First-principles data

α-cristobalite SiO2(101) with 4.9 single silanols per nm², band of the antisymmetric N-C stretch of CH3 bonded to N (mixed with the rock of CH3 bonded to N; 2 modes per cell) at the reacting site after the step O-SiMe3* + Sn(NMe2)4 → O-Sn(NMe2)3* + SiMe3(NMe2) (earlier: SiMe3(NMe2) binds at O-H and loses NMe2 as HNMe2), 1.6 nm² cell
functional: r2SCAN+rVV10
remark: such values missed their lab check in r2SCAN+rVV10; the product may have lower forms
intensity-weighted centroid of the harmonic frequencies: 1181 cm^-1
harmonic vibrational frequency upon H-to-D isotopic substitution: 1172 cm^-1